| compound | system | method | remark | log₁₀ of the forward rate constant kf (s⁻¹) at 200 °C | log₁₀ of the forward rate constant kf (s⁻¹) at 300 °C | log₁₀ of the forward rate constant kf (s⁻¹) at 400 °C |
|---|---|---|---|---|---|---|
| RhCl(PF3)2(ads) → Rh(PF3)2(ads) + Cl(ads) on Rh(111) at an Al precoverage of 11.4 nm⁻² | surface cell area 1.57 nm² | harmonic transition-state theory on r²SCAN+rVV10//rev-vdW-DF2 | the same calculation in rev-vdW-DF2 missed its lab check on clean surfaces' barriers; the surface itself rearranges; the layer rearranges into a lower form than its reference; an adsorbed state may be short-lived; it may split as it lands; counts from the reactant's rearranged layer; the top may be too high, as its layer is in a higher form than the reactant's; the search may have missed a lower arrangement of the layer; the slab's lower magnetic state isn't used; may be too fast, as any rise to the separated fragments isn't counted | 11.6 | 11.7 | 11.9 |